Simulation summary

## orthorhombic PdCrO$_{4}$ (space group Cmmm, No. 65)
r2SCAN results
E$_{form}$: -1.29 eV per atom

## AlSi2C2N (space group P3m1)
r2SCAN results
E$_{form}$: -0.70 eV per atom

## orthorhombic ScTcN$_{2}$ (space group Pnma, No. 62)
r2SCAN results
E$_{form}$: -1.14 eV per atom

## triclinic titanium(IV) iodate (space group P$\bar{1}$, No. 2)
r2SCAN+rVV10 results
E$_{form}$: -0.88 eV per atom

## trigonal CaZr$_{4}$Al$_{2}$C$_{3}$ (space group P$\bar{3}$m1, No. 164)
r2SCAN results
E$_{form}$: -0.67 eV per atom

## BaAl2ThO6 (space group P-1)
r2SCAN results
E$_{form}$: -3.40 eV per atom

## BaLa4As4S (space group I4/mmm)
r2SCAN+rVV10 results
E$_{form}$: -1.92 eV per atom

## Gd2Cr3O12 (space group C2/c)
r2SCAN results
E$_{form}$: -2.43 eV per atom

## tetragonal LiCuAl$_{2}$S$_{4}$ (space group I$\bar{4}$, No. 82)
r2SCAN results
E$_{form}$: -1.22 eV per atom

## rhombohedral yttrium oxide (space group R$\bar{3}$c, No. 167)
r2SCAN results
E$_{form}$: -3.82 eV per atom
lab value: Y2O3 (Ia-3): formation enthalpy -1906.7 kJ/mol

## rhombohedral SnMo$_{6}$Se$_{8}$ (space group R$\bar{3}$, No. 148)
r2SCAN results
E$_{form}$: -0.57 eV per atom

## tetragonal AgAlGeS$_{4}$ (space group I$\bar{4}$, No. 82)
HSE06 results
E$_{form}$: -0.68 eV per atom

## pyrochlore lanthanum hafnate (space group Fd$\bar{3}$m, No. 227)
r2SCAN results
E$_{form}$: -3.87 eV per atom

## cubic Zn$_{3}$Ge$_{7}$P$_{6}$ (space group I$\bar{4}$3m, No. 217)
HSE06 results
E$_{form}$: -0.20 eV per atom

## Y3C (space group Immm)
rev-vdW-DF2 results
E$_{form}$: -0.21 eV per atom

## Ti3Zn3C (space group Fd-3m)
r2SCAN results
E$_{form}$: -0.52 eV per atom